Calculated properties

compound  space group  method  result
Sc4PtCu3  R-3m  r²SCAN  density of states at the Fermi energy including spin-orbit interaction 0.62 per eV per atom; atomisation energy per atom including spin-orbit effects 4.67 eV/atom
CrGeON  Pmc2₁, #26  r²SCAN  electron DOS effective mass 3.1 mₑ; electron effective density of states (Nc) at 300 K 1.4e+20 per cm³; separation between the lowest conduction band and the next one of the same spin 0.00 eV; effective hole mass 2.4 mₑ; hole density-of-states effective mass 9.3 mₑ; valence-band effective DOS at 300 K 7.1e+20 per cm³
MgInIO₆  P3̄1c, #163  r²SCAN  r²SCAN bandgap excluding SOC 2.56 eV
Ti₂MnFePt₂Al₂  P4̄m2, #115  r²SCAN  Fe-projected spin moment magnitude from a calculation with spin-orbit coupling 1.84 μB
SnGeSe2  Pmn21  r²SCAN+rVV10  B_0 30 GPa
calcium iridium silicide (Ca₃Ir₂Si₃)  Cmcm, #63  r²SCAN  bare conduction-electron plasma energy E_p 3.29 eV; lowest principal unscreened plasma frequency 1.79 eV; lowest plasmon energy ħω_pl 14.94 eV; α_s (opaque sample) 45 %; visible light transmittance of a 10 nm film 38 %; spectral extent of optical hyperbolicity 0.00 eV
Ti-Ni-Cu compound TiNi₆Cu  P4/mmm, #123  r²SCAN  G-modulus 93.4 GPa; modulus of elasticity in tension 244 GPa; ν 0.30; mass density 8.70 g/cc; bulk modulus B 208 GPa; universal anisotropic index 0.96
Hf-Rh-In compound HfRhIn₅  P4/mmm, #123  r²SCAN  imaginary part of the interband dielectric function at 0.5 eV 41; imaginary part of the interband dielectric function at 0.75 eV 27; imaginary part of the interband dielectric function at 1 eV 22; imaginary part of the interband dielectric function at 1.25 eV 25; imaginary part of the interband dielectric function at 1.5 eV 24; imaginary part of the interband dielectric function at 2 eV 21